First-principles data

| Crystal | Symmetry | Functional | Lowest zone-centre optic mode frequency (negative when imaginary) [cm^-1] |
|---|---|---|---|
| In2PAs | P3m1, #156 | GFN1-xTB (tight binding) | 17.12 |